DFT results

a single W adatom on Ta(110) with Mo in a quarter of its top layer | RPBE (remark: the same calculation in r2SCAN+rVV10 missed its lab check on metal adatoms; the added element's arrangement is assumed) | adsorption energy from the free atom (negative if bound): -6.255 eV
isolated W adatom on Cu(100) with 25% Co in the top layer | RPBE (remark: the same calculation in r2SCAN+rVV10 missed its lab check on metal adatoms; the adatom is metastable, as it's lower once it enters or rearranges the surface; functionals disagree on its spin; the added element's arrangement is assumed) | adsorption energy from the free atom (negative if bound): -4.087 eV
isolated Bi adatom on H-passivated Si(111) with one H per top-layer Si atom | DFT-PBEsol (remark: the same calculation in r2SCAN+rVV10 missed its lab check on metal adatoms; it has partly or wholly broken a bond of the surface) | adsorption energy from the free atom (negative if bound): -1.340 eV
W adatom on pseudomorphic 2 ML Cu/Ir(111) | r2SCAN+rVV10 (remark: this method missed its lab check on metal adatoms; the adatom is metastable, as it's lower once it enters or rearranges the surface; it's partly embedded in the top layer; functionals disagree on its spin; the added element's arrangement is assumed) | adsorption energy from the free atom (negative if bound): -3.708 eV
Pt/ML-MoS2 (single adatom) at 3% biaxial tension | rev-vdW-DF2 (remark: the same calculation in r2SCAN+rVV10 missed its lab check on metal adatoms) | adsorption energy from the free atom (negative if bound): -3.292 eV
atomic Ag on a single PtS2 sheet (1T polytype, isolated adatom) | r2SCAN+rVV10 (remark: this method missed its lab check on metal adatoms; may depend on the cell and k-mesh) | adsorption energy from the free atom (negative if bound): -1.397 eV
a single Zn adatom on Pd(111) | RPBE (remark: the same calculation in r2SCAN+rVV10 missed its lab check on metal adatoms; the slab's magnetism may be an artefact) | adsorption energy from the free atom (negative if bound): -1.410 eV
single Rh adatom on the Al(100) surface | RPBE (remark: the same calculation in r2SCAN+rVV10 missed its lab check on metal adatoms; the adatom is metastable, as it's lower once it enters or rearranges the surface; the adatom is partly embedded, or the surface buckles under it) | adsorption energy from the free atom (negative if bound): -6.590 eV
single Hf adatom on the Mo(211) surface | RPBE (remark: the same calculation in r2SCAN+rVV10 missed its lab check on metal adatoms) | adsorption energy from the free atom (negative if bound): -6.054 eV
single Na adatom on the Rh(100) surface | DFT-PBEsol (remark: the same calculation in r2SCAN+rVV10 missed its lab check on metal adatoms) | adsorption energy from the free atom (negative if bound): -2.684 eV
individual P atom on an uncovered MgO(100) substrate | r2SCAN+rVV10 (remark: not checked against measurements) | adsorption energy from the free atom (negative if bound): -1.298 eV
a single Ta adatom on Ti(0001) under 3% of biaxial compression | r2SCAN+rVV10 (remark: this method missed its lab check on metal adatoms; the clean slab's structure differs between functionals) | adsorption energy from the free atom (negative if bound): -6.255 eV
isolated Hf adatom on the clean (001) surface of tetragonal β-Mo2N-type W2N | RPBE (remark: the same calculation in r2SCAN+rVV10 missed its lab check on metal adatoms; the adatom is metastable, as it's lower once it enters or rearranges the surface; the surface is metastable, as it has a lower form) | adsorption energy from the free atom (negative if bound): -5.283 eV
single Co adatom on the Ag(100) surface | DFT-PBEsol (remark: the same calculation in r2SCAN+rVV10 missed its lab check on metal adatoms) | adsorption energy from the free atom (negative if bound): -3.153 eV
adsorbed O monomer on clean NiSi(010) (Miller indices referred to the Pnma cell with shortest edge b) | r2SCAN+rVV10 (remark: not checked against measurements; probably depends on the cell's size; the thin slab distorts; the surface is metastable, as it has a lower form) | adsorption energy from the free atom (negative if bound): -6.611 eV
a single Sn adatom on monolayer MoSe2 | HSE06+D3(BJ)//r2SCAN+rVV10 (remark: the same calculation in r2SCAN+rVV10 missed its lab check on metal adatoms) | adsorption energy from the free atom (negative if bound): -1.320 eV